DFT results

According to r2SCAN, tetragonal Sn$_2$PtOsNb$_2$ (space group I-42d) has a principal EFG component V$_{zz}$ at the Nb site of -3.10 ×10²¹ V/m², an EFG asymmetry (Nb) of 0.77, a Nb quadrupolar coupling magnitude of 24.0 MHz, a maximum niobium nuclear quadrupole resonance (NQR) frequency of 3.80 MHz, a principal EFG component V$_{zz}$ at the Sn site of -4.24 ×10²¹ V/m² and an EFG asymmetry (Sn) of 0.82.
At the r2SCAN level, tetragonal In$_2$RhMg$_2$ (space group I4$_1$/amd) shows a principal EFG component V$_{zz}$ at the In site of -11.7 ×10²¹ V/m², an EFG asymmetry (In) of 0.09, an In quadrupolar coupling magnitude of 219 MHz and a maximum indium nuclear quadrupole resonance (NQR) frequency of 36.5 MHz.
At the r2SCAN level, tetragonal AlTiZrHf (space group I-4m2) shows a principal EFG component V$_{zz}$ at the Hf site of -1.54 ×10²¹ V/m², an EFG asymmetry (Hf) of 0.33, a Hf quadrupolar coupling magnitude of 125 MHz, a maximum hafnium nuclear quadrupole resonance (NQR) frequency of 26.6 MHz, a principal EFG component V$_{zz}$ at the Zr site of -3.80 ×10²¹ V/m² and an EFG asymmetry (Zr) of 0.00.
According to r2SCAN, BaPd2SnAs (space group I4/mmm) has a principal EFG component V$_{zz}$ at the Ba site of 1.17 ×10²¹ V/m², an EFG asymmetry (Ba) of 0.00, a Ba quadrupolar coupling magnitude of 6.70 MHz, a maximum barium nuclear quadrupole resonance (NQR) frequency of 3.35 MHz, a principal EFG component V$_{zz}$ at the Sn site of -15.2 ×10²¹ V/m² and an EFG asymmetry (Sn) of 0.00.
At the r2SCAN+rVV10 level, rhombohedral Ga$_2$YKI$_6$ (space group R3) shows a principal EFG component V$_{zz}$ at the K site of 0.20 ×10²¹ V/m², an EFG asymmetry (K) of 0.00, a K quadrupolar coupling magnitude of 0.292 MHz, a maximum potassium nuclear quadrupole resonance (NQR) frequency of 0.146 MHz, a principal EFG component V$_{zz}$ at the Y site of -0.20 ×10²¹ V/m² and an EFG asymmetry (Y) of 0.00.
At the r2SCAN+rVV10 level, triclinic CrHgPb$_2$O$_6$ (space group P-1) shows a principal EFG component V$_{zz}$ at the Cr site of -1.33 ×10²¹ V/m², an EFG asymmetry (Cr) of 0.38, a Cr quadrupolar coupling magnitude of 4.83 MHz and a maximum chromium nuclear quadrupole resonance (NQR) frequency of 2.47 MHz.
According to r2SCAN, orthorhombic GaTa$_3$ (space group Cmcm) has a principal EFG component V$_{zz}$ at the Ga site of -1.77 ×10²¹ V/m², an EFG asymmetry (Ga) of 0.38, a Ga quadrupolar coupling magnitude of 7.31 MHz and a maximum gallium nuclear quadrupole resonance (NQR) frequency of 3.75 MHz.
According to r2SCAN, cubic Ir$_3$Pa (space group Pm-3m) has a principal EFG component V$_{zz}$ at the Pa site of 0.00 ×10²¹ V/m².